First-principles data

At the PBEsol level, a neutral Mg-on-Ga antisite (Mg_Ga) (site 2 of 2) in GaMg2 (P31m, trigonal) (calculated in a cell of 54 atoms) shows a D(E) averaged from about 0.4 eV below to about 0.4 eV above EF of 0.344 states/eV per atom.
At the HSE06 level, a neutral Tl interstitial in AgTlSnF6 (P312) (27-atom cell) (remark: doubtful: a hybrid seldom loses a moment, so this one has probably kept a false state from its start) shows a calculated maximum gap around the Fermi energy of 3.678 eV, a calculated highest occupied to lowest unoccupied eigenvalue gap of 0.000 eV, a net magnetic moment of the simulation cell (spin only) of 0.000 Bohr magnetons and a highest spin magnetic moment among all atomic sites of 0.000 Bohr magnetons.
At the HSE06 level, the (10-11) surface of Pd3S2 (R32) (17.5 Å film) shows an E_vac − EF of 5.01 eV.
According to PET-OMAD-S (machine-learned potential), substitutional Sc on the Nb site (Sc_Nb) in BiPd9Nb2 (P4/mmm, tetragonal) (1/4 substitution) has a substitutional energy of -2.47 eV.
According to PBEsol, the VTi2Ge2 (101) surface (P4/mbm, tetragonal) (7.7 Å thick layer) has an E_vac − EF of 4.08 eV.
At the PBEsol level, a neutral Ge vacancy (site 1 of 5) in Ge5Si7C4 (P1) (32-atom cell) shows a D(E) averaged from about 0.4 eV below to about 0.4 eV above EF of 0.184 states/eV per atom.
According to SevenNet-l3i5 (machine-learned potential), substitutional Bi on the Ta site (Bi_Ta) in double perovskite strontium aluminum tantalate (Fm-3m, cubic) (1/4 substitution) (remark: doubtful) has a substitutional energy of 8.60 eV.
According to r2SCAN+rVV10, Au substituting for Ge in α-PbO2-type GeO2 (Pbcn) (1 in 16) has a substitutional energy of 7.11 eV.
At the HSE06 level, ordered Hf0.5Ti1.5MoC2N (C2, monoclinic) shows a formation energy of -0.91 eV atom⁻¹.
At the rev-vdW-DF2 level, BiSbSSeTe (C2/m, monoclinic) shows a formation energy referenced to the C2/m phases of Sb2SSeTe and Bi2SSeTe of -5.730 meV atom⁻¹.
According to LDA, a neutral N-on-P antisite (N_P) in InB4N4P (R3m, rhombohedral) (calculated in a cell of 40 atoms) has a D(E) averaged from about 0.4 eV below to about 0.4 eV above EF of 0.134 states/eV per atom.
According to BEEF-vdW, the AlZnZr2 (010) surface (Amm2, orthorhombic) (6.7 Å thick layer) has a D(E) averaged from about 0.2 eV below to about 0.2 eV above EF of 1.008 states/eV per atom.
According to HISS, zinc-blende beryllium selenide has a calculated maximum gap around the Fermi energy of 3.849 eV and a calculated highest occupied to lowest unoccupied eigenvalue gap of 3.849 eV. Experiment gives it a band gap of 4.0 eV.
At the BEEF-vdW level, In2AlB3P3Sb3 (P31m, trigonal) shows a formation energy of 0.08 eV atom⁻¹.
At the HISS level, Y6Al2N (Fm-3m) shows a D(E) averaged from about 0.4 eV below to about 0.4 eV above EF of 0.693 states/eV per atom.
At the HISS level, a (001) film of Au2Cu3Al2 (about 13 Å thick (on the ordered crystal's own axes)) shows a D(E) averaged from about 0.2 eV below to about 0.2 eV above EF of 0.309 states/eV per atom.